Simulation summary

crystal; symmetry; case; functional; remark; result; experimental value
SrP4; P21/c; neutral P vacancy (3-fold site), 30-atom cell, P-rich; GGA-PBEsol; -; formation energy E_f 1.3 eV; -
V15W; Cmmm; neutral V vacancy (site 1 of 7), 32-atom cell, W-rich; r2SCAN+SOC; -; formation energy E_f 3.0 eV; -
zinc tantalate; P42/mnm; (0 0 1) face, 18.3 Å thick film; OFR2; doubtful: it includes the strain energy of another functional's geometry; E_surf 2.1 J/m2; -
Ba4Sr3Ca2; C2/m; (0 1 0) face, 6.7 Å thick film; GGA-PBEsol; -; workfunction 2.5 eV; -
Nb2Co3Sn; -; (10-10)-oriented slab, thickness t ≈ 9 Å (ordered-cell indices), Ni substitution at the outermost Co sites; GGA-PBEsol; -; "nearest-neighbor distance averaged over all atoms 2.370 angstrom; thickness d from the bottommost to the topmost atom 7.397 angstrom; d_NN between a substituted site and the rest of the film 2.416 angstrom"; -
Mg5RhIn2; Amm2; -; AM05; -; "density of states N(E) averaged over approximately E_F ± 0.4 eV 0.315 states/eV per atom; enthalpy of mixing ΔH_mix from the P63/mmc end members Rh3In and Mg3In -76.78 meV per atom"; -
Sc3CoAu2; P4/mmm; substitutional magnesium on the scandium site (Mg_Sc) (13-fold site), 1/12 substitution; r²SCAN; -; "a-axis length 3.273 angstrom; c lattice constant 10.08 angstrom; average of the 13 shortest interatomic distances from the doping site 2.986 angstrom; ΔV_atom/V_atom -0.739 %"; -
MnNi4Ge; C2/m; (1 0 0) face, 11.2 Å thick film; PET-OMat-S (machine-learned potential); -; E_surf 2.2 J/m2; -
YScCTe; P63mc; -; HSE; -; theoretical band-gap energy 0.0 eV; -
SrNiAl2; R-3m; substitutional lead on the aluminum site (Pb_Al), 1/16 substitution; r²SCAN; -; "a-axis length 4.205 angstrom; c lattice constant 17.42 angstrom; average of the 6 shortest interatomic distances from the doping site 2.807 angstrom; ΔV_atom/V_atom 1.356 %"; -
CaPd4P2; P42/mnm; -; r2SCAN-L; doubtful: it includes the strain energy of another functional's geometry; formation energy from the elements -0.7 eV per atom; -
Y2VIr3; R-3m; neutral Y-on-Ir antisite, 24-atom cell; optB86b-vdW; -; density of states N(E) averaged over approximately E_F ± 0.4 eV 0.648 states/eV per atom; -
Sr2TiRuO6; Fm-3m; substitutional lanthanum on the strontium site (La_Sr), 1/8 substitution; r²SCAN; -; "a-axis length 7.837 angstrom; average of the 12 shortest interatomic distances from the doping site 2.732 angstrom; ΔV_atom/V_atom 0.200 %"; -
MgBe2Zn2S5; R3m; (11-20) face, 3.7 Å thick film; r2SCAN+D3(BJ); -; electron affinity 2.9 eV; -
BaMgGe; Cmcm; -; EV93; -; density of states N(E) averaged over approximately E_F ± 0.4 eV 0.241 states/eV per atom; -
Ti3In; Fm-3m; neutral antisite indium on the titanium sublattice (In_Ti) (next to 4 In and 4 Ti), Ti-rich case, periodic cell with 32 atoms; GGA-PBEsol; -; formation energy E_f 0.8 eV; -
MgCd2SeTe2; Cm; neutral tellurium vacancy (V_Te) (site 2 of 4), 36-atom cell, chemical potentials of the pure elements; r²SCAN; -; formation energy E_f 3.1 eV; -
BaAgTeF; P4/nmm; substitutional lithium on the silver site (Li_Ag), 1/8 substitution; WC; doubtful: it includes the strain energy of another functional's geometry; energy of substitution -1.6 eV; -
A15 tungsten; -; substitutional yttrium (Y_W) (14-fold site), 1/32 substitution; optB88-vdW; doubtful: it includes the strain energy of another functional's geometry; energy of substitution 2.5 eV; -
Zn2WO4; C2/c; (001) surface, 8.7 Å film; r²SCAN; doubtful: the cells may differ in a second way, such as a distortion that only some of them made, so their differences needn't come from the stated change; electron affinity 3.5 eV; -
BaPd2Al; R-3m; substitutional gallium on the aluminum site (Ga_Al), 1/8 substitution; r2SCAN+rVV10; -; energy of substitution 0.1 eV; -
silver chloride; P42/mnm; (1 0 0) face, 14.1 Å thick film; HSE; -; electron affinity 4.4 eV; AgCl (Fm-3m): electron affinity 3 eV
YPtPdIn; P-3m1; neutral antisite yttrium on the indium sublattice (Y_In) (next to 6 Pd), 32-atom cell, chemical potentials of the pure elements; GGA-PBEsol; -; formation energy E_f 0.0 eV; -
InGa5Te4S2; Cm; 2D form, thickness of 2 layers; BEEF-vdW; -; hole conductivity effective mass (directional harmonic mean) 1.469 m0; -